DFT results

According to HSEsol, Ti₃S₂SeTe₃ [R3] (on the lattice of Hf3S2SeTe3) has an onset of strong absorption (10 per μm) of 0.449 eV, a reflectance at 589 nm of 42.07 %, a refractive index at 589 nm of 2.566, an extinction coefficient at 589 nm of 2.237, a refractive index at 193 nm of 1.342 and an extinction coefficient at 193 nm of 1.145.